Computed values

compound	system	theory	remark	minimum bond distance r_min(Al–Ru) [Å]	distance from Al to its farthest bonded Ru neighbor [Å]	r(Al-Al) [Å]	Al–Nb bond length to the adsorbate [Å]
bare (110) face of RuAl	surface Al atom (bonded to 6 Ru and 2 Al, and to Nb of the adsorbate; 0.3 Å below the adsorbate-free surface's top heavy atom) beside intact adsorbed NbCl5, adsorbed at a surface density of 1.00 × 10¹⁴ per cm²	r2SCAN+rVV10	at best metastable, as a reacted form is lower	2.40	2.58	2.75	2.62